Computed values

When the Ca-Au-In-Ga compound CaAuInGa in C2/m is calculated with DFT-r2SCAN, the shortest distance from Ga to its first shell of neighbours is 2.683 Å and the longest distance from Ga to its first shell of neighbours is 3.063 Å.
We ran r2SCAN+D3(BJ) on Ga1 In3 S1 Se3 in Cm and found that its shortest distance from Ga to its first shell of neighbours is 2.455 Å and its longest distance from Ga to its first shell of neighbours is 2.637 Å.
We ran DFT-HSE06 on bismuth gallium oxide (BiGaO3) in Cm and found that its shortest distance from Ga to its first shell of neighbours is 1.822 Å and its longest distance from Ga to its first shell of neighbours is 1.994 Å.
We ran DFT-r2SCAN on magnesium gallium oxide (MgGa4O7) in C2/c and found that its shortest distance from Ga to its first shell of neighbours is 1.804 Å and its longest distance from Ga to its first shell of neighbours is 1.884 Å.
When Al1 Ca1 Ga1 S2 Se2 in P2_1 (under biaxial strain of -1.6% in the (010) plane) is calculated with DFT-r2SCAN (remark: doubtful: two programs disagree under PBEsol), the shortest distance from Ga to its first shell of neighbours is 2.270 Å.
We ran r2SCAN+D3(BJ) on Ga2 In2 Se3 Te1 in Cm and found that its shortest distance from Ga to its first shell of neighbours is 2.458 Å and its longest distance from Ga to its first shell of neighbours is 2.650 Å.
When HgGa2S2Se2 in C2 (at 2 GPa) is calculated with DFT-r2SCAN (remark: doubtful: two programs disagree under PBEsol), the shortest distance from Ga to its first shell of neighbours is 2.276 Å.
When rubidium lithium gallium sulfide (RbLiGa2S4) in I-4 is calculated with DFT-HSE06 (remark: doubtful: two programs disagree under PBEsol), the shortest distance from Ga to its first shell of neighbours is 2.278 Å.
When Ga1 In1 Se2 Te1 in Cm is calculated with r2SCAN+D3(BJ), the shortest distance from Ga to its first shell of neighbours is 2.328 Å and the longest distance from Ga to its first shell of neighbours is 2.644 Å.
When Ga3 In1 P3 Sb1 in Pm is calculated with DFT-HSE06, the shortest distance from Ga to its first shell of neighbours is 2.355 Å and the longest distance from Ga to its first shell of neighbours is 2.590 Å.